DFT results

Compound; Space group; System; Functional; Remark; Result
(10-10)-oriented Y6Ga2Al surface; P-62m; film thickness 20.2 Å; HSE06; doubtful: it includes the strain energy of another functional's geometry; surface energy 0.97 J/m2
K3Mg2ZnAs3O12; C2; -; PBEsol; -; mean electron effective mass 0.51 m_e
Nb6FeAs2; P-62m; (10-10) surface, 6.1 Å film; r²SCAN; -; density of states within about 0.2 eV of the Fermi level 0.846 states/eV per atom
(100)-oriented Be3ZnO4 surface; I-42m; film thickness 10.0 Å; MS0; doubtful: it includes the strain energy of another functional's geometry; surface energy 3.10 J/m2
Ba2Au3Zn4Sn; C222; Cd substituting for Zn (site 2 of 3), 1 in 12; PBEsol; -; substitution energy 0.09 eV
RhAl6Ge2; P-62m; -; r²SCAN; -; calculated band gap 0.00 eV
(110)-oriented MnN surface; I4/m; film thickness 15.8 Å; HSE12; -; ionization energy 5.96 eV
Au2InSn; Pmmn; -; PET-OMAD-S (machine-learned potential); -; bulk modulus 84 GPa
(110)-oriented Pd2Au6Al surface; C2/m; film thickness 8.7 Å; PBEsol; -; work function 4.89 eV
Ga3NAs2; Pmm2; neutral As-on-Ga antisite (site 1 of 4), 24-atom cell, from the pure elements; HSE06; doubtful: it includes the strain energy of another functional's geometry; formation energy 1.56 eV
Al3PAs2; P6_3mc; -; r²SCAN; -; formation energy -0.66 eV/atom
Zr4S3OH4Br4; R3m; -; HSE06+D3; -; "hole mass (harmonic mean over directions) 1.056 m_e; energy of mixing from ZrSHBr and ZrOHBr in the R3m structure 4.136 meV/atom"
Ca3SiO; Imma; S_Si defect, site fraction 1/6; PET-MAD-S 1.6 (machine-learned potential); -; substitution energy -1.36 eV
Na3GaI4; I4/mmm; Na_Ga⁰ defect, supercell of 32 atoms; HSE06; -; "calculated widest gap near the Fermi level 2.797 eV; calculated gap between filled and empty levels 2.797 eV"
Y4S3O4; Amm2; -; CAM-B3LYP; -; "calculated widest gap near the Fermi level 6.046 eV; calculated gap between filled and empty levels 6.046 eV"
(11-20)-oriented ordered Ba0.5Sr0.5O surface; P-6m2; film thickness 3.6 Å; HSE06; -; ionization energy 2.67 eV